DFT results

La6Ni4O13 (Amm2); r²SCAN+U; D_calc: 6.84 g/cm3; signed distance to the hull of all other phases (positive above): 69 meV per atom